Relaxed structures from a DFT study of O on C's site at the Si core of the 90° Shockley partial in SiC (F-43m)

They can include metastable forms and reference structures, such as a clean host or a free molecule. Learned potentials proposed many of the starting structures, and made any amorphous part.

The defect in the dipole's cell (C287OSi288, charge -2), relaxed in r2SCAN:
576
Lattice="15.0888 -15.1411 0.0158 16.9147 15.1411 -0.0209 0 0 12.3218" pbc="T T T"
C 12.052 -10.421 0.013
Si 13.831 -9.778 0.01
C 8.446 -7.883 0.025
C 13.822 -7.888 0.012
Si 10.247 -7.252 0.013
Si 15.604 -7.25 0.008
C 15.646 -5.365 0.011
C 20.926 -5.376 0.006
C 10.286 -5.35 0.013
Si 22.698 -4.785 0.022
Si 12.102 -4.725 0.016
Si 17.429 -4.726 0.005
Si 6.645 -4.65 0.023
C 22.754 -2.9 0.024
C 27.849 -2.923 0.007
C 12.214 -2.838 0.018
C 17.54 -2.841 0.004
C 6.606 -2.723 0.022
Si 2.891 -2.186 0.01
Si 14.044 -2.205 0.011
C 2.62 -0.296 0.013
C 14.298 -0.32 0.008
C 16.279 2.212 -0.002
C 27.263 2.154 0.006
Si 18.08 2.845 -0.004
Si 29.038 2.827 -0.007
Si 12.802 2.87 -0.004
C 12.856 4.743 0.001
C 18.158 4.74 0.001
C 23.549 4.686 0.032
Si 25.35 5.333 0.009
Si 14.625 5.364 0.002
Si 19.955 5.362 0.006
C 9.338 7.231 -0.005
C 14.636 7.247 0.005
C 19.979 7.268 0.005
Si 11.103 7.84 0.018
Si 16.404 7.884 0.001
Si 21.772 7.907 0.013
C 11.083 9.706 0.047
C 16.371 9.775 -0.004
C 21.762 9.822 0.004
Si 12.829 10.347 0.005
Si 18.139 10.412 -0.006
C 18.043 12.305 -0.016
Si 14.473 12.903 -0.019
Si 10.868 0.441 0.099
Si 23.537 2.759 0.066
Si 24.522 -2.326 0.171
Si 8.501 -2.139 0.18
C 25.058 -0.502 0.607
Si 8.744 0.161 1.091
C 26.593 -0.499 1.316
C 8.4 2.163 1.42
C 13.047 -12.939 1.545
Si 14.806 -12.293 1.546
C 14.733 -10.407 1.548
C 20.017 -10.342 1.527
Si 16.497 -9.763 1.544
C 16.487 -7.882 1.546
C 21.773 -7.883 1.533
Si 23.545 -7.299 1.547
Si 18.254 -7.238 1.542
C 18.289 -5.362 1.545
Si 20.062 -4.745 1.545
C 20.15 -2.865 1.54
Si 16.698 -2.201 1.544
C 22.173 -0.379 1.49
C 16.94 -0.316 1.528
C 5.388 -0.221 1.546
Si 18.759 0.315 1.498
Si 30.172 0.31 1.508
Si 3.484 0.362 1.541
C 3.246 2.242 1.521
C 13.637 2.209 1.537
C 18.962 2.205 1.529
Si 15.42 2.842 1.538
Si 20.791 2.809 1.534
Si 4.956 2.941 1.511
Si 10.152 2.861 1.511
C 10.197 4.739 1.528
C 15.494 4.733 1.541
C 20.849 4.715 1.544
C 26.242 4.662 1.543
Si 11.974 5.347 1.54
Si 6.693 5.401 1.5
Si 17.277 5.367 1.541
C 17.297 7.263 1.541
Si 13.745 7.858 1.546
Si 19.08 7.897 1.542
C 13.716 9.739 1.548
C 19.056 9.798 1.537
Si 15.467 10.389 1.536
Si 20.842 10.447 1.539
C 15.376 12.277 1.522
Si 17.116 12.93 1.521
C 16.889 14.821 1.51
Si 11.129 -9.81 1.556
C 11.132 -7.9 1.559
Si 12.929 -7.259 1.557
Si 7.549 -7.232 1.567
C 23.542 -5.45 1.557
C 12.972 -5.363 1.562
C 7.568 -5.3 1.563
Si 25.292 -4.844 1.624
Si 9.412 -4.734 1.57
Si 14.775 -4.73 1.553
C 9.516 -2.88 1.587
C 3.854 -2.79 1.555
C 14.888 -2.842 1.556
Si 21.921 -2.268 1.553
Si 26.966 -2.335 1.554
Si 11.37 -2.195 1.565
Si 5.658 -2.115 1.559
C 11.727 -0.316 1.579
Si 13.487 0.315 1.556
Si 26.262 2.726 1.554
Si 22.654 5.333 1.571
C 11.982 7.22 1.554
C 22.672 7.257 1.554
C 25.265 -3 1.714
C 24.38 2.108 1.657
Si 23.917 0.233 1.868
C 9.144 -0.333 2.946
C 29.278 -0.341 3.007
Si 21.336 0.272 3.019
Si 27.399 0.261 2.962
C 5.804 2.357 3.049
Si 7.575 2.9 2.975
C 7.577 4.773 3.022
C 15.708 -12.926 3.083
Si 17.453 -12.277 3.084
C 12.047 -10.43 3.093
C 17.387 -10.396 3.082
Si 13.828 -9.783 3.089
Si 19.138 -9.743 3.076
C 8.445 -7.892 3.106
C 13.822 -7.893 3.093
C 19.124 -7.876 3.081
Si 10.248 -7.259 3.111
Si 15.602 -7.252 3.087
Si 20.891 -7.269 3.075
C 10.283 -5.36 3.123
C 15.646 -5.367 3.091
C 20.902 -5.413 3.083
Si 22.667 -4.845 3.09
Si 12.095 -4.724 3.11
Si 17.428 -4.725 3.085
Si 6.668 -4.637 3.104
C 22.677 -3.02 3.089
C 27.851 -2.91 3.101
C 12.195 -2.825 3.128
C 17.538 -2.844 3.083
C 6.669 -2.666 3.1
Si 2.883 -2.193 3.083
Si 14.04 -2.2 3.104
Si 19.322 -2.217 3.078
Si 8.653 -2.149 3.081
C 2.636 -0.301 3.065
C 14.294 -0.317 3.109
C 19.547 -0.33 3.057
Si 0.825 0.326 3.059
Si 10.871 0.327 3.101
Si 16.101 0.32 3.084
C 11.006 2.216 3.056
C 16.283 2.211 3.076
C 21.657 2.16 3.097
C 27.238 2.158 3.065
Si 12.782 2.839 3.072
Si 18.084 2.841 3.073
Si 29.026 2.816 3.06
C 12.843 4.723 3.08
C 18.161 4.738 3.078
C 23.545 4.682 3.131
Si 25.349 5.325 3.091
Si 9.338 5.374 3.062
Si 14.617 5.354 3.08
Si 19.958 5.36 3.083
C 9.337 7.235 3.076
C 14.631 7.239 3.084
C 19.981 7.269 3.082
Si 11.106 7.833 3.099
Si 16.4 7.879 3.08
Si 21.776 7.908 3.089
C 11.092 9.689 3.127
C 16.367 9.77 3.076
C 21.773 9.834 3.081
Si 12.828 10.349 3.093
Si 18.134 10.408 3.074
C 18.037 12.3 3.061
Si 14.467 12.911 3.054
Si 6.035 0.513 3.18
Si 23.526 2.759 3.187
Si 24.356 -2.35 3.267
C 23.848 -0.517 3.73
Si 8.129 0.49 4.237
C 22.307 -0.5 4.403
C 26.735 -0.386 4.547
C 8.433 2.309 4.531
C 13.032 -12.943 4.62
Si 14.799 -12.3 4.622
C 14.728 -10.412 4.628
C 20.021 -10.357 4.618
Si 11.148 -9.791 4.64
Si 16.494 -9.767 4.622
C 11.146 -7.896 4.645
C 16.483 -7.884 4.626
C 21.776 -7.886 4.611
Si 12.936 -7.256 4.636
Si 23.546 -7.291 4.631
Si 7.548 -7.234 4.646
Si 18.25 -7.241 4.62
C 12.981 -5.365 4.642
C 18.284 -5.367 4.624
C 23.545 -5.434 4.641
C 7.558 -5.305 4.647
Si 20.056 -4.758 4.62
Si 14.78 -4.73 4.634
C 20.136 -2.887 4.62
C 3.818 -2.826 4.623
C 14.897 -2.846 4.636
Si 21.904 -2.325 4.611
Si 26.961 -2.278 4.631
Si 16.702 -2.201 4.625
Si 5.592 -2.144 4.625
C 5.17 -0.277 4.643
C 16.94 -0.317 4.621
Si 3.424 0.341 4.626
Si 18.739 0.319 4.603
Si 30.151 0.306 4.564
C 3.245 2.234 4.609
C 13.636 2.215 4.619
C 18.949 2.209 4.617
Si 15.423 2.842 4.616
Si 20.772 2.823 4.621
Si 26.331 2.804 4.639
Si 4.97 2.917 4.602
Si 10.192 2.886 4.589
C 15.494 4.733 4.62
C 20.841 4.724 4.628
C 26.276 4.706 4.627
C 10.213 4.755 4.603
Si 6.696 5.391 4.575
Si 11.983 5.358 4.622
Si 17.277 5.363 4.619
C 11.988 7.227 4.636
C 17.293 7.257 4.62
C 22.667 7.261 4.635
Si 13.75 7.859 4.625
Si 19.075 7.887 4.621
C 13.72 9.736 4.627
C 19.044 9.784 4.615
Si 15.467 10.392 4.615
Si 20.825 10.424 4.617
C 15.375 12.283 4.6
Si 17.116 12.93 4.598
C 16.89 14.823 4.571
Si 25.301 -4.833 4.682
Si 9.382 -4.688 4.656
C 25.28 -2.98 4.739
C 9.424 -2.765 4.68
Si 11.317 -2.166 4.677
C 11.599 -0.281 4.704
Si 13.447 0.33 4.651
C 24.552 2.139 4.743
Si 22.646 5.342 4.651
Si 24.986 0.258 4.954
C 7.819 -0.286 5.961
Si 21.509 0.263 6.05
Si 19.137 -9.727 6.146
Si 8.335 -2.145 6.128
C 19.637 -0.333 6.102
C 29.361 -0.344 6.121
Si 27.565 0.26 6.079
Si 6.046 0.368 6.145
C 21.688 2.162 6.138
C 5.863 2.265 6.126
C 11.068 2.334 6.15
Si 7.583 2.931 6.078
C 7.574 4.789 6.115
Si 9.343 5.381 6.139
C 18.036 12.299 6.144
Si 14.474 12.903 6.141
C 15.699 -12.927 6.162
Si 17.445 -12.277 6.156
C 12.052 -10.424 6.178
C 17.386 -10.392 6.159
Si 13.831 -9.78 6.172
C 8.445 -7.883 6.188
C 13.823 -7.89 6.176
C 19.13 -7.858 6.155
Si 10.245 -7.249 6.182
Si 15.605 -7.25 6.169
Si 20.901 -7.247 6.151
C 15.648 -5.365 6.173
C 20.926 -5.376 6.162
C 10.281 -5.341 6.184
Si 22.698 -4.785 6.179
Si 6.609 -4.695 6.182
Si 12.1 -4.723 6.181
Si 17.43 -4.725 6.166
C 22.754 -2.899 6.183
C 27.849 -2.922 6.167
C 6.531 -2.801 6.176
C 12.209 -2.835 6.184
C 17.542 -2.84 6.165
Si 2.88 -2.194 6.167
Si 14.044 -2.203 6.174
Si 19.335 -2.214 6.153
C 2.608 -0.306 6.167
C 14.304 -0.318 6.17
Si 0.805 0.323 6.151
Si 16.099 0.323 6.155
C 16.281 2.213 6.158
C 27.262 2.153 6.167
Si 18.08 2.843 6.156
Si 23.537 2.758 6.227
Si 29.037 2.826 6.155
Si 12.826 2.888 6.158
C 18.156 4.737 6.162
C 23.549 4.684 6.193
C 12.866 4.757 6.164
Si 25.349 5.332 6.171
Si 14.632 5.37 6.162
Si 19.951 5.357 6.167
C 9.339 7.237 6.153
C 14.639 7.252 6.166
C 19.971 7.258 6.165
Si 11.106 7.845 6.177
Si 16.405 7.884 6.161
Si 21.761 7.89 6.172
C 11.084 9.709 6.207
C 16.369 9.774 6.157
C 21.738 9.794 6.163
Si 12.83 10.349 6.166
Si 18.134 10.408 6.154
Si 24.523 -2.325 6.331
Si 10.926 0.484 6.301
C 25.058 -0.501 6.767
Si 8.817 0.501 7.316
C 26.593 -0.498 7.477
C 8.439 2.321 7.611
Si 4.958 2.932 7.645
Si 6.686 5.421 7.647
C 13.046 -12.941 7.705
Si 14.804 -12.294 7.704
C 14.733 -10.408 7.708
C 20.018 -10.345 7.672
Si 11.128 -9.806 7.72
Si 16.497 -9.763 7.701
C 11.132 -7.892 7.724
C 16.488 -7.881 7.705
C 21.771 -7.869 7.688
Si 12.931 -7.256 7.718
Si 23.545 -7.291 7.705
Si 7.548 -7.228 7.729
Si 18.255 -7.237 7.698
C 12.973 -5.361 7.723
C 18.291 -5.361 7.704
C 23.543 -5.444 7.717
C 7.556 -5.293 7.722
Si 9.378 -4.661 7.7
Si 14.776 -4.729 7.713
Si 20.064 -4.745 7.704
C 20.151 -2.864 7.7
C 3.83 -2.808 7.717
C 14.889 -2.841 7.716
C 9.417 -2.731 7.66
Si 21.923 -2.268 7.714
Si 26.967 -2.334 7.715
Si 11.351 -2.16 7.706
Si 16.7 -2.2 7.704
Si 5.616 -2.138 7.729
C 22.173 -0.379 7.651
C 16.945 -0.315 7.689
C 5.301 -0.249 7.725
Si 13.512 0.322 7.725
Si 18.762 0.315 7.66
Si 30.17 0.309 7.667
Si 3.459 0.351 7.694
C 3.244 2.238 7.675
C 13.65 2.216 7.701
C 18.963 2.205 7.69
Si 26.262 2.728 7.715
Si 15.43 2.846 7.701
Si 20.792 2.809 7.695
Si 10.2 2.941 7.679
C 15.499 4.736 7.703
C 20.849 4.715 7.706
C 26.242 4.665 7.705
C 10.217 4.791 7.694
Si 22.654 5.333 7.732
Si 11.992 5.373 7.702
Si 17.279 5.367 7.702
C 11.991 7.239 7.715
C 17.296 7.261 7.703
C 22.671 7.257 7.715
Si 13.752 7.867 7.707
Si 19.077 7.892 7.703
C 13.719 9.746 7.709
C 19.048 9.791 7.699
Si 15.468 10.391 7.698
Si 20.829 10.434 7.7
C 15.376 12.278 7.684
Si 17.115 12.929 7.682
C 16.884 14.82 7.668
Si 25.293 -4.841 7.785
C 11.762 -0.304 7.758
C 24.381 2.109 7.819
C 25.266 -2.997 7.875
Si 23.918 0.234 8.029
C 9.095 -0.269 9.076
Si 27.4 0.262 9.123
Si 7.551 3 9.132
C 15.703 -12.925 9.241
Si 17.446 -12.274 9.235
C 17.386 -10.393 9.238
Si 13.83 -9.782 9.249
Si 19.137 -9.736 9.225
C 19.125 -7.872 9.236
Si 15.605 -7.252 9.247
Si 20.891 -7.264 9.236
C 20.903 -5.41 9.245
Si 17.43 -4.726 9.245
C 17.539 -2.844 9.244
Si 2.879 -2.191 9.25
Si 19.324 -2.217 9.239
Si 8.611 -2.1 9.243
C 2.61 -0.3 9.224
C 19.549 -0.33 9.219
C 29.279 -0.34 9.169
Si 0.812 0.326 9.219
Si 16.111 0.321 9.248
Si 21.338 0.273 9.181
C 11.015 2.235 9.215
C 16.288 2.213 9.24
C 27.239 2.16 9.226
C 5.787 2.404 9.199
Si 12.795 2.847 9.235
Si 18.087 2.843 9.235
Si 29.026 2.817 9.221
C 12.848 4.732 9.242
C 18.163 4.739 9.24
C 7.567 4.837 9.183
Si 9.342 5.404 9.227
Si 14.623 5.358 9.242
Si 19.959 5.362 9.245
C 14.634 7.243 9.245
C 9.339 7.255 9.239
C 19.983 7.271 9.244
Si 16.403 7.881 9.242
C 16.368 9.771 9.239
C 21.773 9.839 9.243
Si 18.134 10.408 9.237
C 18.035 12.299 9.227
Si 14.468 12.913 9.216
C 12.048 -10.428 9.253
C 8.445 -7.879 9.267
C 13.824 -7.892 9.253
Si 10.24 -7.227 9.262
C 15.648 -5.367 9.25
C 10.265 -5.298 9.261
Si 22.668 -4.843 9.252
Si 12.091 -4.709 9.262
Si 6.664 -4.627 9.267
C 22.678 -3.017 9.25
C 27.852 -2.907 9.263
C 12.181 -2.816 9.27
C 6.656 -2.65 9.263
Si 14.038 -2.195 9.259
C 14.31 -0.315 9.274
Si 10.884 0.345 9.259
Si 5.951 0.55 9.284
C 21.659 2.162 9.258
Si 23.527 2.762 9.348
C 23.547 4.687 9.293
Si 25.35 5.332 9.253
Si 11.11 7.844 9.261
Si 21.777 7.911 9.251
C 11.094 9.697 9.289
Si 12.831 10.353 9.255
Si 24.357 -2.348 9.429
C 23.849 -0.515 9.891
Si 8.021 0.646 10.222
C 22.308 -0.499 10.565
C 26.735 -0.385 10.708
Si 30.15 0.307 10.728
C 8.418 2.379 10.655
Si 10.188 2.901 10.743
Si 4.938 2.962 10.747
Si 6.691 5.41 10.748
C 16.888 14.825 10.738
C 13.032 -12.942 10.782
Si 14.799 -12.298 10.783
C 14.73 -10.411 10.788
C 20.012 -10.328 10.775
Si 11.147 -9.784 10.795
Si 16.496 -9.766 10.782
C 11.143 -7.883 10.793
C 16.485 -7.884 10.787
C 21.775 -7.873 10.779
Si 12.936 -7.252 10.792
Si 23.547 -7.284 10.797
Si 7.551 -7.221 10.809
Si 18.252 -7.241 10.781
C 12.978 -5.361 10.794
C 18.286 -5.368 10.786
C 23.545 -5.43 10.805
C 7.565 -5.283 10.807
Si 20.057 -4.758 10.783
Si 25.302 -4.83 10.845
Si 14.778 -4.73 10.792
Si 9.38 -4.648 10.823
C 20.137 -2.887 10.783
C 3.836 -2.81 10.792
C 14.894 -2.846 10.792
Si 21.904 -2.324 10.773
Si 26.961 -2.276 10.793
Si 11.325 -2.162 10.829
Si 16.701 -2.201 10.784
Si 5.616 -2.114 10.799
C 11.604 -0.284 10.844
C 16.944 -0.317 10.785
C 5.146 -0.242 10.782
Si 13.45 0.33 10.807
Si 18.742 0.319 10.766
Si 3.395 0.353 10.774
C 3.23 2.245 10.763
C 13.635 2.215 10.781
C 18.951 2.211 10.779
Si 15.423 2.842 10.779
Si 20.773 2.825 10.784
Si 26.333 2.806 10.8
C 15.495 4.734 10.782
C 20.844 4.728 10.79
C 26.277 4.709 10.787
C 10.214 4.766 10.762
Si 22.648 5.348 10.813
Si 11.984 5.362 10.784
Si 17.278 5.365 10.781
C 11.989 7.23 10.797
C 17.296 7.26 10.782
C 22.672 7.27 10.797
Si 13.751 7.86 10.787
Si 19.079 7.893 10.783
C 13.721 9.737 10.788
C 19.053 9.791 10.778
Si 15.468 10.393 10.777
Si 20.836 10.438 10.782
C 15.375 12.284 10.763
Si 17.116 12.932 10.762
C 25.28 -2.978 10.901
C 9.431 -2.703 10.854
C 24.553 2.141 10.904
Si 24.987 0.259 11.115
O 7.539 0.16 11.792
Si 21.509 0.264 12.211
Si 27.565 0.261 12.242
C 15.7 -12.924 12.325
Si 17.443 -12.272 12.321
C 17.386 -10.389 12.323
Si 19.136 -9.722 12.317
C 19.13 -7.856 12.322
Si 20.902 -7.247 12.321
Si 19.334 -2.214 12.315
C 19.637 -0.334 12.265
C 29.361 -0.344 12.284
Si 0.808 0.326 12.317
Si 16.095 0.322 12.316
Si 5.933 0.505 12.252
C 21.689 2.162 12.3
C 5.811 2.339 12.277
C 11.038 2.296 12.299
Si 7.575 2.916 12.25
C 7.571 4.779 12.282
Si 9.339 5.371 12.305
